Q: What does r2SCAN+U give for Ce2YbUO6 (P21/c)?
A: The formation energy from the elements is -3.60 eV per atom.

Q: What does r2SCAN+U give for LaAc3Fe4O12 (Im-3)?
A: The formation energy from the elements is -2.83 eV per atom.

Task: estimate the r2SCAN+U result for potassium manganese chloride (KMnCl3) (Imma).
Answer: formation energy from the elements -1.85 eV per atom
In experiments on KMnCl3 (phase not stated), the formation enthalpy is -223.4 kcal/mol (298 K, solution calorimetry).

Task: estimate the HSE06 hybrid DFT result for TlHgO2Cl (C2/m).
Answer: formation energy from the elements -0.52 eV per atom

Task: estimate the r2SCAN meta-GGA result for ordered Cs0.5Rb1.5CN2 (P-3m1).
Answer: formation energy from the elements -0.51 eV per atom

Task: estimate the r2SCAN meta-GGA result for CsNaS (P4/nmm).
Answer: formation energy from the elements -1.29 eV per atom

Q: What does DFT (PBE) give for LaPt4Si2 (P42/mnm)?
A: The formation energy from the elements is -0.92 eV per atom.

Task: estimate the optB86b-vdW result for Pt3Te2Se4 (P3m1).
Answer: formation energy from the elements -0.36 eV per atom